Computed values

compound	space group	method	static permittivity
Cd2UO5	C2/c	DFT-r2SCAN	14.4